Simulation summary

| crystal | system | theory | remark | energy of two hydroxyls relative to the intact molecule [eV] |
|---|---|---|---|---|
| single H₂O (molecular or dissociated into 2 OH) in a-GaZnO (Ga:Zn = 5:1) | averaged over sites bordering voids | DD-PBE0 | a learned potential made the glass; not checked against measurements, and a related check on crystals missed | -0.01 |
| water interstitial (H2O or 2 OH) in amorphous In-Ga-Zn oxide of atomic ratio In:Ga:Zn = 1:4:1 | averaged over sites bordering voids | DD-PBE0 | a learned potential made the glass; not checked against measurements, and a related check on crystals missed | -0.31 |